First-principles data

rev-vdW-DF2 gives N<sub>2</sub>H<sub>4</sub>* → NH<sub>2</sub>NH* + H* on Mo(110) precovered with 3.6 PF<sub>3</sub>/nm² (1.12 nm² cell) (remark: this method missed its lab check on clean surfaces' barriers; the barrier may be too high, as the path starts above the reactants' lowest state; any barrier to entering the layer is left out) an energy of the transition state relative to the gas-phase reactant of -1.50 eV. optB88-vdW//rev-vdW-DF2 predicts that HCOOH* dissociation to CHOH* + O* on O/Ru(0001) with an initial coverage of 5.9 O atoms/nm² (1.02 nm² cell) (remark: the same calculation in rev-vdW-DF2 missed its lab check on clean surfaces' barriers; the barrier may be too high, as the path starts above the reactants' lowest state; any barrier to entering the layer is left out) has an energy of the transition state relative to the gas-phase reactant of 0.17 eV.